Compound & Symmetry & System & Method & Remark & Dissolution energy of Si, referenced to bulk Si [eV] \\
\hline
Ta$_2$N (tantalum heminitride) & P$\bar{3}$1m & point defect Si$_{i}$ & optB86b-vdW on r2SCAN geometries & not checked against measurements; it pushes an atom of N off its site & 4.20 \\